YOI in #166, biaxially strained by +1.2% in the (0001) plane | SevenNet-l3i5+D3(BJ) (machine-learned potential) | mean atomic volume: 23.5 Å^3/atom
Ni2AuCuIn8 in #89 | r2SCAN meta-GGA | mean atomic volume: 19.5 Å^3/atom